{"compound": "pair of neutral Si and Tc atoms in vacuum", "system": "classical trajectories on the repulsive branch of the lowest potential curve found, at the stated c.m. energy", "method": "scalar-relativistic LDA", "remark": "not checked against measurements", "momentum transfer cross-section σmt at a collision energy of 100 eV [Å²]": 3.61, "momentum transfer cross-section σmt at a collision energy of 300 eV [Å²]": 2.22, "momentum transfer cross-section σmt at a collision energy of 1000 eV [Å²]": 1.10, "momentum transfer cross-section σmt at a collision energy of 3000 eV [Å²]": 0.530}
{"compound": "a single Ge adatom on bare TiN(100)", "method": "RPBE", "remark": "not checked against measurements; the program warned about an electronic state", "adsorption energy referenced to the isolated gas-phase atom (negative if bound) [eV]": -2.715}
{"compound": "isolated slab with 6 metal-atom layers built from bulk P42/nmc Hf₀.₅Zr₀.₅O₂ in the (001) orientation", "system": "indices defined for lattice constants 3.6, 3.6, 5.2 Å, hafnium and zirconium occupying alternate planes, double-sided adsorption with 2 HCl per side in a 26 Å² cell", "method": "r2SCAN+rVV10", "remark": "not checked against measurements; sensitive to the arrangement of H; the k-mesh can miss a band edge", "χ (bulk CBM, two-surface average) [eV]": 4.41}
{"compound": "one Ir atom on free-standing monolayer h-BN with a single N vacancy", "system": "where it lands from below", "method": "r2SCAN+rVV10", "Bader charge of Ir [e]": -1.16, "Hirshfeld spin moment of Ir [μ_B]": 0.00, "net spin magnetization [μ_B]": 0, "distance of closest approach between Ir and B atoms [Å]": 1.96}